Simulation summary

At the PBEsol level, N_O in CuO4S (P-42c) (1 in 16) shows an average distance from the dopant site to its nearest neighbor of 1.632 Å and a volumetric strain based on volume per atom of -0.530 %.

At the HSE06 level, Cl_O (4-fold site) in O6RbScSe2 (P6_3mc) (1 in 24) shows an average distance from the dopant site to its nearest neighbor of 2.659 Å and a volumetric strain based on volume per atom of 4.383 %.

According to r²SCAN, O substituting for F in Rb2NbF6 (P-3m1) (1 in 18) has an average distance from the dopant site to its nearest neighbor of 1.752 Å.

At the PBEsol level, S_F in CrF6La (Fm-3m) (1 in 24) shows an average distance from the dopant site to its nearest neighbor of 2.131 Å and a volumetric strain based on volume per atom of -11.03 %.